We ran r2SCAN on the $\mathrm{Cl_{O}}$ defect (site 3 of 3) in Nb$_{3}$CaO$_{6}$ (Immm) (1 in 24) and found that its cell parameter a is 6.772 Å, its length of lattice vector b is 7.111 Å, its c lattice constant is 10.36 Å, its doped-site bond distance d$_{avg}$, averaged over the 3 nearest neighbours is 2.443 Å and its ΔV/V (per-atom volumes) is 2.611 %.
When the $\mathrm{Ba_{Sr}}$ defect in cubic double perovskite TaAlSr$_{2}$O$_{6}$ (1 in 8) is calculated with r2SCAN, the cell parameter a is 7.811 Å, the doped-site bond distance d$_{avg}$, averaged over the 12 nearest neighbours is 2.795 Å and the ΔV/V (per-atom volumes) is 0.927 %.
When the $\mathrm{P_{Se}}$ defect (site 2 of 5) in Zn$_{2}$Cd$_{6}$Se$_{5}$Te$_{3}$ (P3m1) (1 in 15) is calculated with r2SCAN, the cell parameter a is 4.340 Å, the c lattice constant is 28.82 Å, the doped-site bond distance d$_{avg}$, averaged over the 4 nearest neighbours is 2.494 Å and the ΔV/V (per-atom volumes) is -0.599 %.
When the $\mathrm{Ti_{Zr}}$ defect in MoZr$_{2}$Ge$_{2}$ (P4/mbm) (1 in 12) is calculated with r2SCAN, the cell parameter a is 6.812 Å, the c lattice constant is 3.812 Å, the doped-site bond distance d$_{avg}$, averaged over the 6 nearest neighbours is 2.722 Å and the ΔV/V (per-atom volumes) is -0.973 %.
When the $\mathrm{Li_{Na}}$ defect in Sn$_{2}$ZnNa$_{2}$S$_{6}$ (Fdd2) (1 in 8) is calculated with HSE06, the cell parameter a is 13.00 Å, the length of lattice vector b is 23.93 Å, the c lattice constant is 7.316 Å, the doped-site bond distance d$_{avg}$, averaged over the 4 nearest neighbours is 2.670 Å and the ΔV/V (per-atom volumes) is -1.136 %.
We ran HSE06 on Pb substituting for Bi (site 2 of 2) in SrBi2HfO6 (R3) (1 in 6) and found that its cell parameter a is 5.950 Å, its c lattice constant is 15.46 Å, its doped-site bond distance d$_{avg}$, averaged over the 6 nearest neighbours is 2.577 Å and its ΔV/V (per-atom volumes) is -0.312 %.
We ran r2SCAN on Sn$_{4}$CuAu$_{2}$Co (P3m1) and found that its cell parameter a is 4.140 Å and its c lattice constant is 10.79 Å.
When the $\mathrm{Fe_{Mn}}$ defect (site 2 of 4) in Mn$_{4}$PAs$_{3}$ (Pm) (1 in 16) is calculated with PBEsol, the cell parameter a is 5.330 Å, the length of lattice vector b is 3.291 Å, the c lattice constant is 5.917 Å, the doped-site bond distance d$_{avg}$, averaged over the 10 nearest neighbours is 2.532 Å and the ΔV/V (per-atom volumes) is -0.358 %.